Simulation summary

## Ti2Fe3Sb2 (titanium iron antimonide) [R3m, rhombohedral], As_Sb (13-fold site), 1 in every 8 substituted
PBE0 results
computed widest gap near the Fermi level: 2.419 eV
computed gap between filled and empty levels: 2.419 eV